DFT results

Task: estimate the DFT (r2SCAN) result for ZrAuIn (space group P63mc).
Answer: density of electronic states g(E) within roughly 0.2 eV on either side of the Fermi level 0.272 states/eV per atom

Task: estimate the r2SCAN+SOC result for neutral antisite aluminum on the ruthenium sublattice in RuPtAl₂ intermetallic (space group P4/mmm) (32-atom cell, from the pure elements) (remark: doubtful: it includes the strain energy of another functional's geometry).
Answer: formation energy E_f 2.31 eV

Task: estimate the HISS+SOC result for BiSF (space group Pnma).
Answer: calculated smallest direct gap 2.475 eV

Task: estimate the mBEEF result for a neutral Ge-on-Zn antisite in SrMgZnGe2 (space group I-4m2) (25-atom cell, from the pure elements) (remark: doubtful: it includes the strain energy of another functional's geometry).
Answer: formation energy E_f 0.81 eV